DFT results

three-coordinated Si defect (2 × Si, 1 × O neighbors) near the interface of Si(001) with SiO2, 1.2 Å into the Si from interface 1, total charge +1, reaction: Si-H + H in a bond of the channel → bare Si + H2 by HISS (remark: one path at one site in one model; the reactants have a lower arrangement; the same calculation in HSE06 missed its lab check) → forward reaction barrier 1.31 eV, energy of reaction (final minus initial state) 0.48 eV